(CH₃)₃CN on Mo(110), 1.75 nm² cell; rev-vdW-DF2 (remark: the surface itself rearranges; a forced packing, past saturation); electron work function at a surface coverage of 4.6 nm⁻² 3.10 eV; adsorbate Bader charge, averaged over the adlayer, at 4.6 adsorbates/nm² -0.94 e; electron work function at a surface coverage of 5.1 nm⁻² 3.11 eV; adsorbate Bader charge, averaged over the adlayer, at 5.1 adsorbates/nm² -0.89 e
adsorbed C₆H₆ layer on the Si-terminated (021) surface of C49-phase TiSi₂ (lattice constants a < c < b), 1.9 nm² cell; rev-vdW-DF2 (remark: the surface itself rearranges; at best metastable in rev-vdW-DF2; a forced packing, past saturation); electron work function at a surface coverage of 3.2 nm⁻² 4.10 eV; adsorbate Bader charge, averaged over the adlayer, at 3.2 adsorbates/nm² -0.61 e
pseudomorphic Pd on Pt(111), 1 monolayer; r2SCAN+rVV10 (remark: the slab's magnetism may be an artefact); work function (WF) 5.22 eV; d_min(first layer–Pt_sub) 2.77 Å; Bader charge per atom in the first layer 0.01 e; surface-layer spin moment per atom, magnitude, from Hirshfeld analysis 0.21 μ_B; d-band centre of the outermost atomic layer, referenced to the Fermi energy -1.91 eV
CuAl₂ [I4/mcm, no. 140], isolated [110] wire in vacuum, 0.8 nm in diameter,, 30 atoms per repeat, as Al20Cu10; r2SCAN meta-GGA (remark: this method missed its lab check on elements' work functions); WF 4.20 eV
HCOO on Ir(211), 1.09 nm² cell; rev-vdW-DF2 (remark: lies above a mixture of thinner and denser layers in rev-vdW-DF2); electron work function at a surface coverage of 6.4 nm⁻² 3.85 eV; adsorbate Bader charge, averaged over the adlayer, at 6.4 adsorbates/nm² -0.51 e
an adlayer of CN on Al/Co-terminated CoAl(110), 0.91 nm² cell; rev-vdW-DF2; electron work function at a surface coverage of 4.4 nm⁻² 5.67 eV; adsorbate Bader charge, averaged over the adlayer, at 4.4 adsorbates/nm² -1.10 e; electron work function at a surface coverage of 5.5 nm⁻² 5.68 eV; adsorbate Bader charge, averaged over the adlayer, at 5.5 adsorbates/nm² -1.29 e; electron work function at a surface coverage of 6.6 nm⁻² 5.90 eV; adsorbate Bader charge, averaged over the adlayer, at 6.6 adsorbates/nm² -1.26 e
Cu [Fm3̄m, no. 225], isolated [100] wire in vacuum, 0.75 nm in diameter,, 14 atoms per repeat; PBEsol on rescaled r2SCAN geometries (remark: this method missed its lab check on elements' work functions); WF 4.20 eV
RuAl [Pm3̄m, no. 221], suspended (110)-oriented film, 1.9 nm in thickness,, 9 atomic layers, with 7.9 H atoms/nm² adsorbed in an ordered layer on the top face; PBEsol on rescaled r2SCAN geometries (remark: this method missed its lab check on elements' work functions); WF (avg. of top and bottom faces) 4.91 eV